Computed values

| Compound | Space group | Case | Theory | Calculated energy band gap [eV] | lab value |
|---|---|---|---|---|---|
| RuCo2Ni | #187 | - | HSE06 | 0.00 | - |
| NbAuSe2 | P63/mmc | (10-10) surface, 8.9 Å film | HSE06 | 0.00 | - |
| Ti2WMoC4 | R3m | (11-20) surface, 7.6 Å film | HSEsol | 0.00 | - |
| BaI2O6 | #15 | - | HSE06 | 5.10 | - |
| V2IrC | #194 | (11-20) facet, film thickness 5.6 Å | PBEsol | 0.00 | - |
| Co2FeAl | #139 | - | HSE06 | 0.00 | - |
| Sc5PtAu4 | #123 | (101) facet, film thickness 6.6 Å | HSE06 | 0.00 | - |
| GeTe2 | #15 | - | HSE06 | 0.43 | GeTe2 (phase not stated): optical gap = 0.82 eV (film, annealed at 100 °C, partly crystallised, Tauc plot) |
| CoAg3Ti4 | #21 | - | PBEsol | 0.00 | - |
| Ta4MoC4 | #87 | (100) facet, film thickness 10.4 Å | HSE06 | 0.00 | - |
| Cd2SnO4 | #12 | (010) facet, film thickness 8.2 Å | HISS+SOC | 2.96 | - |
| Sn6B3O9Br2Cl | R3 | - | DD-r²SCANH | 4.06 | - |
| CaF2 | #225 | (311) facet, film thickness 11.5 Å | HISS | 8.52 | bulk CaF2 (fluorite, Fm-3m): band gap = 12.2 eV (low temperature) |
| Sc4InGaN2 | #187 | (11-20) facet, film thickness 4.8 Å | HSE06 | 0.00 | - |
| TiCoCu2 | #123 | - | HSE06 | 0.00 | - |
| HfZrAl | #194 | - | HSE06 | 0.00 | - |
| CaGeO3 | #140 | - | HSE06 | 3.55 | - |
| LaInO | #129 | - | HSE06 | 0.00 | - |
| Ca3MgF8 | #221 | - | HSE06 | 8.59 | - |
| β-PbO2 | - | (100) facet, film thickness 12.5 Å | PBEsol | 0.28 | bulk PbO2 (β, P42/mnm): optical gap = 1.7 eV |
| Ag2AlBSe4 | #82 | - | HSE03 | 2.23 | - |
| AlB2-type TaB2 | - | (10-11) facet, film thickness 8.3 Å | HISS | 0.00 | bulk TaB2 (P6/mmm): band gap = 0 eV (metallic, no gap) |
| CaMn4Ge6 | I-42m | (001) surface, 13.1 Å film | HSEsol | 0.00 | - |
| Fe4Co3 | #166 | (0001) facet, film thickness 17.0 Å | r²SCAN+rVV10 | 0.00 | - |